Within DFT (PBEsol), ordered Sc0.2In0.8N in Cm is found to have a K_0 of 138 GPa.
Co at the Al position in Ta2AlC MAX phase (site fraction 1/8) was studied in DFT (LDA), where its density of states within about 0.4 eV of the Fermi energy equals 0.420 states/eV per atom, its spin polarisation in the vicinity of the Fermi level equals -1.82 %, its net spin magnetic moment per cell equals 0.404 μ_B and its maximum local spin moment equals 0.357 μ_B.
Within DFT (PBEsol), a (100) slab of Sc2Se3 in P21/m (13.0 Å slab) is found to have a valence band maximum below the vacuum level of 6.5 eV.
The (10-10) surface of Nb3CN2 in P-62m (4.4 Å film) was studied in N12, where its work function Φ equals 3.4 eV.
Within SevenNet-0 (machine-learned potential), Sc2FePd in P4/mmm (remark: doubtful: it relaxed to a cell whose proportions differ from the given one's by over 8%) is found to have an atomic volume of 17 Å³ per atom.
Cs2NiCl5 in I4mm was studied in PBEsol+DMFT, where its largest lasting magnetic moment of any d shell in the paramagnetic regime equals 1.034 μ_B and its max. d-shell μ_inst equals 1.383 μ_B.
SrTiSn3 in P63/mmc was studied in SevenNet-l3i5 (machine-learned potential), where its atomic volume equals 26 Å³ per atom.
Mn at the Mg position (site 6 of 6) in Mg4YCu in Cmmm (site fraction 1/32) was studied in vdW-DF-C09 (remark: doubtful: it includes the strain energy of another functional's geometry), where its substitution energy E_sub equals 1.3 eV.
The (101) surface of Ti2Ge in I4/mcm (3.9 Å film) was studied in SCAN+rVV10, where its calculated band-gap energy equals 0.0 eV.
Within SG4, a (101) slab of ScMo2Al4 in I4/mmm (16.5 Å slab) is found to have a density of states within about 0.2 eV of the Fermi energy of 0.512 states/eV per atom.
A (110) slab of HfPtNiIn (~9 Å thick) was studied in DFT (PBEsol), where its cell parameter a equals 4.521 Å, its unit-cell edge length b equals 6.394 Å, its ⟨d_NN⟩ equals 2.644 Å and its vertical height h between the lowest and highest atoms equals 7.209 Å.
NbCoP in Pnma was studied in HSEsol, where its calculated band-gap energy equals 0.0 eV.